CuAgSiSSe₂ (#4); SOGGA11-X; onset of strong absorption (10 per μm): 4.600 eV; reflectance at 589 nm: 17.44 %; refractive index at 589 nm: 2.434; extinction coefficient at 589 nm: 0.000; refractive index at 193 nm: 2.964; extinction coefficient at 193 nm: 1.434
LiClF₆ (#148); DD-r2SCANH; onset of strong absorption (10 per μm): 6.825 eV; reflectance at 589 nm: 6.183 %; refractive index at 589 nm: 1.662; extinction coefficient at 589 nm: 0.000; refractive index at 193 nm: 2.260; extinction coefficient at 193 nm: 0.000